DFT results

* MgZr2O5 (C2/m): HSE computed electronic band gap 4.99 eV
* CuGaAl2O5 (Pmn21): r²SCAN computed electronic band gap 2.14 eV